Simulation summary

Crystal, Space group, Case, Method, Result
Ba2O6TiZr, "Fm-3m, no. 225", -, SCAN, "calculated direct gap Eg,dir 2.809 eV"
Ga2La, "P6/mmm, no. 191", -0.5% equibiaxial strain in (0001), PBEsol, out-of-plane strain ε⊥ for the (0001) orientation 0.394 %